Simulation summary

## TiFe3Co4 (space group P4/mmm), double counting: fixed, bands: r2scan, kelvin: 600
r2SCAN+DMFT at 600 K with a fixed double counting, paramagnetic results
paramagnet's gap by DMFT: 0.0 eV
paramagnet's largest lasting local moment along one axis by DMFT: 2.52 μB
largest instantaneous local moment along one axis by DMFT: 2.74 μB

## C2Cr2GeMn4Si (space group Amm2), double counting: fixed, bands: pbesol, kelvin: 600
PBEsol+DMFT at 600 K with a fixed double counting, paramagnetic results
paramagnet's gap by DMFT: 0.0 eV
paramagnet's largest lasting local moment along one axis by DMFT: 1.91 μB
largest instantaneous local moment along one axis by DMFT: 2.62 μB

## Co7Pt6 (space group R-3m)
r2SCAN+DMFT at 600 K with a fixed double counting, paramagnetic results
paramagnet's gap by DMFT: 0.0 eV
largest instantaneous local moment along one axis by DMFT: 1.71 μB
paramagnet's largest lasting local moment along one axis by DMFT: 1.20 μB

## CoDyGe (space group Pnma)
r2SCAN+DMFT at 600 K with a fixed double counting, paramagnetic results
remark: 4f levels left out; 4f moments left out
paramagnet's gap by DMFT: 0.0 eV
mass enhancement by DMFT: 1.40
electronic heat capacity coefficient γ by DMFT, per formula unit: 6.5 mJ/(mol K²)
largest instantaneous local moment along one axis by DMFT: 1.45 μB
paramagnet's largest lasting local moment along one axis by DMFT: 0.20 μB

## Al6Fe2LiPd3 (space group P-3m1), double counting: fixed, bands: pbesol, kelvin: 600
PBEsol+DMFT at 600 K with a fixed double counting, paramagnetic results
paramagnet's gap by DMFT: 0.0 eV
mass enhancement by DMFT: 1.64
electronic heat capacity coefficient γ by DMFT, per formula unit: 16.7 mJ/(mol K²)
paramagnet's largest lasting local moment along one axis by DMFT: 0.46 μB
largest instantaneous local moment along one axis by DMFT: 1.69 μB

## BaMoO3 (space group R-3m), u: 4.0, double counting: following, bands: r2scan, kelvin: 600
r2SCAN+DMFT at 600 K with U = 4 eV, paramagnetic results
paramagnet's gap by DMFT: 0.0 eV
paramagnet's largest lasting local moment along one axis by DMFT: 0.54 μB
largest instantaneous local moment along one axis by DMFT: 1.74 μB

## Co20Al3B6 (space group Fm-3m)
r2SCAN+DMFT at 600 K with a fixed double counting, paramagnetic results
paramagnet's gap by DMFT: 0.0 eV
largest instantaneous local moment along one axis by DMFT: 1.47 μB
paramagnet's largest lasting local moment along one axis by DMFT: 0.46 μB

## ThFe2B2 (space group I4/mmm), double counting: fixed, bands: pbesol, kelvin: 600
PBEsol+DMFT at 600 K with a fixed double counting, paramagnetic results
paramagnet's gap by DMFT: 0.0 eV
mass enhancement by DMFT: 1.67
electronic heat capacity coefficient γ by DMFT, per formula unit: 25.0 mJ/(mol K²)
paramagnet's largest lasting local moment along one axis by DMFT: 0.60 μB
largest instantaneous local moment along one axis by DMFT: 1.84 μB

## AlMn4Ti3 (space group Im-3m), double counting: fixed, bands: pbesol, kelvin: 600
PBEsol+DMFT at 600 K with a fixed double counting, paramagnetic results
paramagnet's gap by DMFT: 0.0 eV
mass enhancement by DMFT: 1.98
electronic heat capacity coefficient γ by DMFT, per formula unit: 56.5 mJ/(mol K²)
paramagnet's largest lasting local moment along one axis by DMFT: 0.86 μB
largest instantaneous local moment along one axis by DMFT: 2.09 μB

## CrFeAl (space group P3m1), double counting: fixed, kelvin: 600
PBEsol+DMFT at 600 K with a fixed double counting, paramagnetic results
paramagnet's gap by DMFT: 0.0 eV
lasting local moment by DMFT: 2.00 μB
instantaneous local moment by DMFT: 2.78 μB

## BaCu3O6Sr2 (space group P6/mmm), double counting: following, kelvin: 600
r2SCAN+DMFT at 600 K, paramagnetic results
paramagnet's gap by DMFT: 0.0 eV

## Co6RhPt (space group P-6m2)
PBEsol+DMFT at 600 K with a fixed double counting, paramagnetic results
paramagnet's gap by DMFT: 0.0 eV
mass enhancement by DMFT: 2.16
electronic heat capacity coefficient γ by DMFT, per formula unit: 127.6 mJ/(mol K²)
largest instantaneous local moment along one axis by DMFT: 1.67 μB
paramagnet's largest lasting local moment along one axis by DMFT: 0.87 μB